Simulation summary

Calculations on the F₄H₃K(011̄2) surface (space group R3̄c) with r2SCAN+rVV10 yield a valence band maximum below the vacuum level of 9.8 eV.

With r²SCAN, we obtain for a (101̄)-oriented surface of scandium beryllium aluminum carbide ScBe₃AlC₃ (space group P2₁/m) a valence band maximum below the vacuum level of 3.7 eV.

With r²SCAN, we obtain for a (101̄0)-oriented surface of zinc indium gallium oxide ZnIn₂Ga₂O₇ (space group P6₃mc) a valence band maximum below the vacuum level of 5.8 eV.

Calculations on the HgNaO₄P(010) surface (space group Cmcm) with r²SCAN yield a valence band maximum below the vacuum level of 7.0 eV.

With r2SCAN+rVV10, we obtain for a (0001)-oriented surface of cesium hafnium nitride CsHf₂N₃ (space group P3̄m1) a valence band maximum below the vacuum level of 1.2 eV.

Calculations on the (100) surface of CdI (space group C2/m) with r2SCAN+D4 yield a valence band maximum below the vacuum level of 5.3 eV.

Calculations on the Mo₃O₂S₇(100) surface (space group Amm2) with r2SCAN+D4 yield a valence band maximum below the vacuum level of 6.2 eV.

When SiO2 (amorphous) is measured, the ionisation energy is 9.4 eV. Calculations on the (101) surface of α-cristobalite SiO2 (space group P41212) with r2SCAN+rVV10 yield a valence band maximum below the vacuum level of 8.0 eV.

With r2SCAN+rVV10, we obtain for the K₂P₂Si(100) surface (space group Ibam) a valence band maximum below the vacuum level of 2.5 eV.

With r2SCAN+rVV10, we obtain for the (100) surface of TaOCl2 (space group C2/m) a valence band maximum below the vacuum level of 6.0 eV.

Calculations on a (001)-oriented surface of magnesium selenite (MgSeO₃) (space group Pnma) with r²SCAN yield a valence band maximum below the vacuum level of 6.7 eV.

With r²SCAN, we obtain for the BaMg₂O₁₂S₃(101̄4) surface (space group R3̄c) a valence band maximum below the vacuum level of 7.4 eV.